Calculated properties

crystal  symmetry  system  method  remark  result
amorphous SiO2 with 4.1 F per nm²  -  etch step (*O)SiF3 + Cl(g) → *O• + SiClF3(g) (Cl• breaking the last Si-O back bond, from the Si side; once the site has reacted with 1 HF), at a site where one Si atom starts bonded to F at 1.56, F at 1.56, F at 1.57, O at 1.60 Å, 1.45 nm² cell  RPBE//r2SCAN+rVV10  not checked against measurements; one patch of a glass that a learned potential made; one site of one small amorphous model; the surface is metastable, as it has a lower form; without the halogen atom's spin-orbit coupling  initial-state adsorption energy E_ads (negative values indicate binding) 0.11 eV; overall reaction energy, separated reactants to separated products 0.74 eV; final-state energy before desorption, relative to the separated reactants 0.92 eV
amorphous HfO₂ with 6.7 OH groups/nm²  -  surface Hf atom (bonded to 6 O, and to Cl of the adsorbate; 1.3 Å below the adsorbate-free surface's top heavy atom) beside reacted SiMe2Cl2 (split into C2H6ClSi (on O) and Cl (on Hf)), adsorbate coverage of 0.84 per nm²  HSE06 ΔSCF on r2SCAN+rVV10 geometries  its lab check passed, but had no case like this; one small patch, and a learned potential made the glass; its calibration, in a metal, may not carry over; other products may be lower; less sure for a transition metal in a compound  Hf 4f7/2 core-level binding energy (CLBE, from the surface's pre-adsorption vacuum level, aligned to one measured peak) 21.44 eV
clean (100)-oriented TiN surface  -  C atom (in C9H24N3Zr; bonded to 3 H and N; one of 3 alike) of the adsorbed product of the step Zr(NEtMe)4 → Zr(NEtMe)3* + NEtMe*, adsorbate coverage of 0.86 per nm²  r2SCAN on r2SCAN+rVV10 geometries  the product may have lower forms; the hole is probably overscreened in this small cell  Bader charge on C in the core-hole state, including the charge of the hole -0.77 e; adsorbate's uptake of Bader electrons in response to core ionisation (overstates the charge transfer) 0.66
GeSe₂ in non-crystalline form  -  one CO2 molecule, saddle-point configuration at one amorphous cell's bottleneck, nearest atom 2.62 Å from the bottleneck center in the gas-free matrix, minimum penetrant–matrix distance O–Se 2.85 Å  r2SCAN+rVV10  a learned potential made the glass; the top is approximate, as no saddle converged  net Bader charge on the molecule -0.06 e; largest bond distance within the molecule 1.171 angstrom; maximum displacement magnitude among the glass matrix atoms 0.47 angstrom; strain energy E_strain of the host glass 0.26 eV
H-terminated Ge(100)-(2×1) (one H per dimer atom)  -  etch step Br2(g) → Br (held as an anion, near the surface but with no covalent bond to it) + Br (on a further Ge and a further Ge), with the surface's Ge-Ge parted (the first reaction of Br2 near the Ge-Ge back bond of (*Ge)2GeBr2; once the site has reacted with 1 HBr), 1.28 nm² supercell  r2SCAN+rVV10  its k-points omit Γ, so the gap may be too wide  vacuum-referenced highest occupied eigenvalue of the slab prior to the step -5.23 eV; E_LUMO (slab, before reaction, vs. vacuum) -3.74 eV
amorphous gallium-zinc oxide (1:5 Ga:Zn)  -  Zn atom (bonded to 3 O and 1 H; to 4 O without the defect; 1.61 Å from the defect) at an O vacancy holding one H (charge +1; as H on metal; the missing O was bonded to 4 Zn; nearest metals Zn at 1.6 Å, Zn at 2.0 Å, Zn at 2.1 Å, Zn at 2.9 Å and Zn at 3.5 Å)  LAK on r2SCAN geometries  such values missed their lab check; a learned potential made the glass  ⁶⁷Zn quadrupole coupling constant (C_Q) -24.2 MHz
wurtzite GaN  -  Mg_Ga–V_Ga pair, N↑ − N↓ equivalent to 2 μB at q = +2 and 1 μB at q = +1  HSE06 hybrid DFT  the same atoms are lower as another defect; from an extrapolated curve; such values missed their lab check  lattice relaxation energy in charge state +2, starting from the relaxed structure of charge state +1 0.68 eV; electron–phonon coupling strength (Huang–Rhys factor) in charge state +2, from the geometry of charge state +1 18
SnO₂ in non-crystalline form  -  one Ne atom, at one cell's bottleneck, in a ring of 6 Sn and 6 O atoms, centred 1.53 Å from the nearest atom of the undisturbed glass, closest contact Ne to O 2.14 Å, at the transition state  r2SCAN+rVV10  a learned potential made the glass; bonds of the glass change  neon partial charge from Bader analysis -0.05 e; maximum displacement magnitude among the glass matrix atoms 0.85 angstrom; strain energy E_strain of the host glass 1.37 eV
amorphous Ga-Zn oxide (Ga:Zn = 2:1)  -  Ga atom (bonded to 4 O; 3.52 Å from the defect) at an O vacancy (charge +2; the missing O was bonded to 2 Ga and 2 Zn; nearest metals Ga at 2.2 Å, Zn at 2.4 Å, Ga at 2.4 Å, Zn at 2.7 Å and Zn at 2.8 Å)  HSE06 on r2SCAN geometries  such values missed their lab check; a learned potential made the glass  ⁷¹Ga quadrupole coupling C_Q (eQV_zz/h) -12.5 MHz
ordered Ga₀.₂₅Al₀.₇₅P  P4̄3m  Be_Ga, alloy with ordered site occupancies, growth conditions best suited to forming the defect, μ_Be − μ_Be(elemental) = -0.23 eV, μ_Ga − μ_Ga(elemental) = -0.56 eV  r2SCAN with HSE06 band edges + a hydrogenic model with r2SCAN's band mass  not checked against measurements  formation energy (charge 0, Fermi level at VBM) 1.35 eV
non-crystalline In–Ga–Zn oxide with [In]:[Ga]:[Zn] = 2:1:3  -  O atom (bonded to 1 Ga and 3 Zn at 1.89 to 2.18 Å), melt-quench model no. 5, without defects  r2SCAN meta-GGA  such values missed their lab check; a learned potential made the glass; the sign means little, as η is near 1  C_Q(¹⁷O) 1.10 MHz; asymmetry η_Q of the quadrupole coupling tensor 1
lone Co adatom on the Cu-alloyed Mo(110) surface, with Cu in 25% of top-layer sites  -  -  transition-state theory on RPBE  not checked against measurements; functionals disagree on its spin; the added element's arrangement is assumed; the prefactor is assumed, and may be tenfold off  surface-diffusion hop rate per path, lowest-barrier direction, 25 °C 53 s⁻¹; surface-diffusion hop rate per path, lowest-barrier direction, 100 °C 11000 s⁻¹; surface-diffusion hop rate per path, lowest-barrier direction, 250 °C 5.3e+06 s⁻¹; surface-diffusion hop rate per path, lowest-barrier direction, 400 °C 1.8e+08 s⁻¹
the reaction CH3CH(CH3)OH* → CH3CH(CH3)O* + H* on Ir(111) precovered with 2.9 PF3 per nm²  -  1.03 nm² cell  optB88-vdW//rev-vdW-DF2  the same calculation in rev-vdW-DF2 missed its lab check on clean surfaces' barriers  E_a from the adsorbed reactant 0.78 eV; transition-state energy relative to that on the clean surface, both referenced to the gas phase -0.14 eV
beta-Ga₂O₃  C2/m  Cr_Ga, charge +3, on the Ga site with 4 O at 1.84 to 1.87 Å, atom: O with 1 Cr at 1.64 Å and 1 Ga at 2.25 Å, 1.6 Å from the defect  r2SCAN meta-GGA  -  O Bader charge q (ground state) -0.89 e
gas-phase reaction BH2N(C(CH3)(NCH3))(CH3) → CH3NC(CH3)NCH2 + BH3  -  -  transition-state theory on r2SCAN-D4//PBE0-D3(BJ) with Lindemann falloff  the same calculation in ωB97M-V missed its lab check on main-group rates; the saddle lies below the separated products  common logarithm of an upper bound to k in s⁻¹ at 300 °C, N₂ bath gas at 100 Pa -6.8
cation-codoped polar orthorhombic HfO₂ containing Sr (6.25% of cation sites) and Nb (12.5% of cation sites)  -  unstressed, a single quasi-random Hf₂₆Nb₄Sr₂O₆₄ supercell, uniform P reversal in which polar and spacer layers trade places  DFT-LDA  not checked against measurements  ΔE between final and initial polarization states, E_final − E_initial, with dopants kept on their original sites 5.1 meV per formula unit; switched charge density along c divided by two (P_s) 54.1 μC cm⁻²